First-principles data

When wurtzite aluminum phosphide is calculated with r2SCAN meta-GGA, the atomic volume is 20.6 A^3/atom.